Calculated properties

r2SCAN gives LaAu3Al2 (Cmmm) an unscreened Drude ħω_p of 5.61 eV, a minimum unscreened plasma energy over polarizations of 5.12 eV, a lowest plasmon frequency of 12.30 eV, a −ε′/ε″ (633 nm) of 0.07, an absorptance averaged over the solar spectrum in the opaque limit of 38 % and a visible light transmission (VLT) through a 10 nm film of 26 %. HSE06 predicts that CsBCl3 (Pnnm) has a computed lowest direct bandgap of 6.27 eV and a bandgap calculated with spin–orbit coupling (SOC) of 6.19 eV. r2SCAN gives SrMg2WN4 (Pmn21) a Pugh ratio (K/G) of 2.33, a speed of longitudinal sound waves of 5.59 km/s, a transverse sound velocity of 2.92 km/s, a mean acoustic wave velocity of 3.27 km/s, a T_Debye of 397 K and a κ_ph,min of 1.1 W/mK. r2SCAN predicts that Cu3GeSe2S2 (C2) has a density of states at the Fermi energy of 0.56 per eV per atom. r2SCAN predicts that Pa3SiN6 (Cmc21) has a spin contribution to the total magnetic moment with SOC of 0.93 μB per formula unit. r2SCAN predicts that Y2Ru2Si2B (C2/m) has an average interband ε₂ between 800 and 2500 nm of 21. HSE06 predicts that BiSbO4 (P21/c) has a computed energy band gap of 3.07 eV. r2SCAN predicts that Ca3Ag9Ga2 (Immm) has a spectral width of the hyperbolic regime of 0.00 eV and an average interband ε₂ between 800 and 2500 nm of 52. r2SCAN gives TiCo6Sn6 (P6/mmm) a magnitude of the Co quadrupole coupling constant of 57.4 MHz and a highest NQR transition frequency for Co of 11.9 MHz. r2SCAN+rVV10 gives C6H7K2NO9S (P-1) a magnitude of the S quadrupole coupling constant of 11.4 MHz and a highest NQR transition frequency for S of 5.73 MHz. r2SCAN+rVV10 shifted to the HSE06 gap predicts that BiGaTe (Cm) has a zero-frequency electronic refractive index of 3.22, an ion-clamped dielectric constant of 10.4, a n(589 nm) of 4.00, a long-wavelength birefringence of 0.239, a birefringence at 589 nm of 0.480 and a direct absorption edge (α = 1 μm⁻¹) of 1.64 eV. r2SCAN+rVV10 gives C9H18ClN (P21) an effective mass of electrons of 1.30 m₀. r2SCAN predicts that Sr2ZnGa4Al3 (P-4m2) has a bare plasma frequency ω_pl of 4.40 eV, a Fermi-surface rms average of v_F of 8.68 ×10⁵ m/s, a λ × ρ_0 of 23.8 ×10⁻¹⁶ Ω m², a ħω_p,min of 2.31 eV, a ħω_p (max) of 5.13 eV and a ρλ along the most favorable axis of 18.1 ×10⁻¹⁶ Ω m². r2SCAN gives Ba2Zn6Ga3 (P-62m) a real part of the dielectric constant at a wavelength of 633 nm of -4.1 and an imaginary part of the relative permittivity at 633 nm of 24. r2SCAN predicts that Tl2CaO4 (Cmcm) has a hole effective mass along c of 0.75 m₀, a hole effective mass along the b axis of 1.7 m₀ and a hole mass along the a-axis of 2.3 m₀. r2SCAN gives Sr2Ni3IrAs4 (P-4m2) a magnetization M of 0.00 Bohr magnetons per atom.